First-principles data

MgPdPt4Sb (space group P4/mmm) by PBEsol with spin–orbit coupling → plasma energy 4.2 eV, root mean square Fermi speed 0.54 ×10⁶ m/s, states of both spins at Fermi level 0.38 per eV per atom, electron phonon coupling lambda 0.21, transport electron phonon coupling 0.22, phonon energy below which half of the transport coupling lies 11 meV